When the (100) face of CaZrP (P4/nmm, tetragonal) (10.3 Å film) is calculated with DFT (LDA) (remark: doubtful: it includes the strain energy of another functional's geometry), the surface energy is 1.42 J/m². When the (001) face of chromium tetraphosphide (C2/c, monoclinic) (7.9 Å film) is calculated with vdW-DF2 (remark: doubtful: it includes the strain energy of another functional's geometry), the surface energy is 0.49 J/m². When the (11-20) face of CoPdNi₂ (R3m, rhombohedral) (7.7 Å film) is calculated with EAM (force field), the surface energy is 1.84 J/m². When the (100) face of LaGa₃ (C2/m, monoclinic) (10.9 Å film) is calculated with PET-OMat-S (machine-learned potential), the surface energy is 0.73 J/m². When the (001) face of Mg₂GaAl₂ (P2/m, monoclinic) (13.8 Å film) is calculated with vdW-DF (remark: doubtful: it includes the strain energy of another functional's geometry), the surface energy is 0.77 J/m². We ran EAM (force field) on the (110) face of Mg₅Ni (P4/mmm, tetragonal) (4.4 Å film) and found that its surface energy is 0.47 J/m². When the (001) surface of Ta2Pt4Ni3 (C2/m) (22.6 Å film) is calculated with DFT-HSE06 (remark: doubtful: it includes the strain energy of another functional's geometry), the surface energy is 2.51 J/m². When the (10-11) surface of CoPt4 (R-3m) (9.4 Å film) is calculated with DFT-r2SCAN (remark: doubtful), the surface energy is 2.00 J/m². When the (10-10) surface of YNi2Ge (P63/mmc) (3.5 Å film) is calculated with DFT-r2SCAN, the surface energy is 1.98 J/m². When the (001) face of PdNi (C2/m, monoclinic) (17.3 Å film) is calculated with DFT-PBEsol, the surface energy is 2.07 J/m². We ran DFT-PBEsol on the (100) face of WCoNi₂ (I4/mmm, tetragonal) (5.2 Å film) and found that its surface energy is 3.35 J/m². We ran DFT (LDA) on the (11-20) surface of Ge2Te3 (R-3m) (8.1 Å film) (remark: doubtful: it includes the strain energy of another functional's geometry) and found that its surface energy is 0.43 J/m². We ran DFT-r2SCAN on the (10-11) face of TiNi₆Ge₆ (P6/mmm, hexagonal) (11.3 Å film) (remark: doubtful: it includes the strain energy of another functional's geometry) and found that its surface energy is 1.39 J/m². When the (11-20) surface of SrMg5P4 (P-3m1) (6.3 Å film) is calculated with MACE-MPA-0 (machine-learned potential), the surface energy is 0.84 J/m². We ran DFT-r2SCAN on the (10-10) face of CrIr₂ (P-62m, hexagonal) (6.2 Å film) (remark: doubtful: it includes the strain energy of another functional's geometry) and found that its surface energy is 2.28 J/m². When the (110) surface of Mg3HfNi4 (P4/mmm) (6.5 Å film) is calculated with DFT-PBEsol, the surface energy is 1.51 J/m². When the (10-11) surface of Rh2ZnSn4 (R-3m) (3.7 Å film) is calculated with HSE12s (remark: doubtful: it includes the strain energy of another functional's geometry), the surface energy is 0.89 J/m². When the (010) surface of TaNiGe (Pnma) (7.5 Å film) is calculated with SG4 (remark: doubtful: it includes the strain energy of another functional's geometry), the surface energy is 2.67 J/m². When the (11-20) surface of Zr4SnC2Sb (P-6m2) (6.7 Å film) is calculated with MS0 (remark: doubtful: it includes the strain energy of another functional's geometry), the surface energy is 1.84 J/m². When the (010) face of SnGeTe₂ (Cm, monoclinic) (8.6 Å film) is calculated with DFT-PBEsol, the surface energy is 0.31 J/m². We ran MACE-MPA-0 (machine-learned potential) on the (110) face of AuCu (Pm-3m, cubic) (8.6 Å film) and found that its surface energy is 0.89 J/m². We ran DFT-PBEsol on the (100) surface of EuRh2Ge2 (I4/mmm) (4.1 Å film) and found that its surface energy is 1.58 J/m². When the (100) face of In₃BiSe (P2₁/m, monoclinic) (6.5 Å film) is calculated with DFT-HSE06 (remark: doubtful: it includes the strain energy of another functional's geometry), the surface energy is 0.27 J/m². We ran HSEsol on the (100) face of ZrNbSb (Pnma, orthorhombic) (14.7 Å film) (remark: doubtful: it includes the strain energy of another functional's geometry) and found that its surface energy is 2.43 J/m².